First-principles data

Calculations on the transition state of the gas-phase reaction Ru(C2H5)Cp(CO)2 + Si(OH)2(OSiH3)2 → Ru(OSi(OH)(OSiH3)2)Cp(CO)2 + C2H6 (singlet path, step 1 of 2; second reactant: a molecular model of a geminal silanol; surface modeled: silica) with ωB97X-D3(BJ) yield a Ru-C bond length (bond that breaks during the reaction) of 2.37 Å, a MBO of the Ru–C bond that breaks in the reaction of 0.51, a H-O bond length (bond that breaks during the reaction) of 1.51 Å, a MBO of the H–O bond that breaks in the reaction of 0.19, a distance between the Ru and O atoms that become bonded in the reaction of 3.01 Å and a Mayer bond order of the new Ru–O bond made by the reaction of 0.03.
Calculations on iodine-assisted abstraction NH3* + I* → NH2* + HI* on Mo(321) precovered with 6.3 I per nm² (1.11 nm² surface supercell) with harmonic transition-state theory on RPBE//rev-vdW-DF2 (remark: an adsorbed state may be short-lived) yield a log10 of the reverse rate coefficient in s⁻¹ per surface site at 300 °C, for unit coverages of the reacting species of 8.0.
With r2SCAN+rVV10, we obtain for Ge-doped monoclinic Hf0.75Zr0.25O2 (P21/c) with 6.25% of cation sites substituted (no applied stress, one SQS realization with cell contents Hf23Zr7Ge2O64) (remark: not checked against measurements) an energy difference from the polar Pca2_1 phase, E − E(Pca2_1) of -36.7 meV per formula unit.
With DFT (r2SCAN), we obtain for a regular Si-Si bond with added 2 H near the interface of SiO2 on relaxed Si0.25Ge0.75(001) (located in Si0.25Ge0.75, interface 2 at a distance of 0.7 Å) (remark: one site in one model; shallow levels aren't counted) a stable charge state q for EF anywhere in the Si0.25Ge0.75 band gap of 0.00 e.
Calculations on one O atom on free-standing graphene with a six-atom hole (one ring) whose 6 rim atoms are replaced by O with r2SCAN+rVV10 (remark: r2SCAN+rVV10 missed the one such barrier measured; the top is that of leaving the landing site, not of the opening itself; changing places with one of the sheet's atoms may be far easier) yield an energy of the penetration transition state with respect to the isolated atom of -0.16 eV, an energy at the through-sheet transition state with respect to half an O2 molecule of 2.65 eV and a transition-state energy for passing through, relative to an adatom on the pristine sheet of 1.64 eV.
With LAK on r2SCAN geometries, we obtain for a Zn atom (bonded to 4 O at 1.91 to 2.00 Å) in amorphous In-Ga-Zn-O (In:Ga:Zn = 2:1:2) (non-defective cell, melt-quench realization 7) (remark: such values missed their lab check; a learned potential made the glass) a nuclear quadrupole coupling constant C_Q of ⁶⁷Zn of 10.5 MHz.
With HSE06-D3(BJ)//r2SCAN+rVV10, we obtain for the reaction Mg* + 2 Cl* + 2 SMe2(g) → Mg vacancy + MgCl2(SMe2)2(g) at a top Mg atom (originally bonded to 5 Cl) on MgCl2 (10-14) surface (surface unit cell of 1.56 nm²) (remark: not checked against measurements) an overall reaction energy per atom removed of 1.50 eV.
With HSE06 on r2SCAN geometries, we obtain for germanium on the gallium sublattice at the As-core 30° Shockley partial dislocation in cubic GaAs (space group F-43m) (Burgers vector 1/6⟨112⟩, line along ⟨110⟩, glide plane (111), core structure: glide set, with its core atoms paired along the line, one defect per 16.0 Å of line) (remark: not checked against measurements) a thermodynamically stable defect charge state at the core, midgap Fermi level of 1 e and a thermodynamically stable defect charge state in bulk, midgap Fermi level of 1 e.
With rev-vdW-DF2, we obtain for the saddle-point configuration for an inward B hop at the Ru(10-11) surface (B coverage 1.5 atoms/nm², between the most stable subsurface sites at depths of up to 2.15 Å and 2.15–4.3 Å) a Δr_max (host atoms) of 0.38 Å and an elastic energy of the host crystal of 2.17 eV.
Calculations on Rh(hfac)(CO)2 adsorbed on Rh(111) precovered with 10.2 Si per nm² (1.57 nm² cell, hfac: hexafluoroacetylacetonate) with optB88-vdW//rev-vdW-DF2 (remark: the same calculation in rev-vdW-DF2 missed its lab check on clean surfaces; the surface itself rearranges) yield an adsorption energy ΔE_ads (exothermic negative) of -3.15 eV.
Calculations on silicon–hydrogen bond cleavage in SiH(OH)2-H by HF under aqueous conditions (3 extra explicit H2O, [etchant] = 1 M, associative pathway) with PBE0-D3(BJ)/SMD//B3LYP-D4 (remark: this method missed its lab check) yield a Gibbs energy change ΔG for forming the prereaction complex from the separated reactants at 25 °C of 14.5 kJ mol⁻¹, a free energy of TS1 with respect to the isolated reactants at 25 °C (Si–F formation with 2 H transfers) of 49.4 kJ mol⁻¹, a G(adduct intermediate) − G(separated reactants) at 25 °C of 42.2 kJ mol⁻¹, a Gibbs free energy of TS2 (Si–H bond cleavage with H transfer) relative to the separated reactants at 25 °C of 59.8 kJ mol⁻¹ and a Gibbs free energy of the product complex relative to the separated reactants at 25 °C of -86.0 kJ mol⁻¹.
With r2SCAN+rVV10, we obtain for the reaction Cu(SMe2)* + 2 Cl* → Cu vacancy + CuCl2(SMe2)(g) at a top Cu atom (originally bonded to 4 Cl) on CuCl2 (001) surface (surface unit cell of 1.67 nm²) (remark: not checked against measurements; a lower magnetic state may exist; a state may be metastable) a ΔE_des of the etch product of 2.44 eV.
Calculations on Be diffusion via vacancies in orthorhombic MoN (space group Pnma) (replacing molybdenum, paired with a molybdenum vacancy, with b < c < a) with DFT (r2SCAN) (remark: not checked against measurements; the perfect host can distort, which makes this less sure; a structure wasn't relaxed in its final electronic state; activation energies built on it missed their lab check) yield a migration energy along [010] of 3.07 eV, an upper limit on the migration energy for diffusion in all three dimensions of 3.45 eV and a highest saddle-point energy for solute jumps, relative to the most stable solute–vacancy pair of 3.07 eV.
Calculations on (Mg, Sb) co-doped rutile TiO2 with 4 Mg and 8 Sb on Ti sites in 12 formula units (most stable ordering found, relaxed to zero stress, space group P42/mnm, a ≤ b in the undistorted rutile cell, single domain at 0 K, clamped lattice) with DFT (LDA) (remark: the same calculation in r2SCAN+rVV10 missed its lab check; undoped rutile TiO2 comes out much too soft) yield an εr along b between E = −1 and +1 MV/cm of 11.5, a ΔPb from 0 to 1 MV/cm (E ∥ b) of 0.93 μC/cm² and a Wst (1 MV/cm, E ∥ b) of 0.47 J/cm³.
Calculations on B on Ga's site next to F on N's site in wurtzite GaN (space group P63mc) (charge +1, spin 1/2, about C1 symmetry, nucleus: Ga with 4 N at 1.93 to 1.96 Å, 3.15 Å from the atom with the most spin) with DD-PBE0 on HSE06 geometries (remark: this charge is never the stable one) yield a ⁶⁹Ga quadrupolar coupling constant CQ of 3.15 MHz and a Voronoi atomic spin population ρ of 0.011 electrons.
With ωB97X-D3(BJ) (ωB97X-V for some structures), we obtain for the gas-phase oxidative addition Ru(cymene) + HF → RuH(cymene)F (cymene: p-cymene) a ΔSTS (298 K, 1 bar, singlet, step 2 of 2, vs. separated reactants) of -149.6 J/(mol K) and a ZPE contribution to ΔH‡ referenced to infinitely separated reactants (singlet channel, step 2 of 2) of 0.8 kJ mol⁻¹.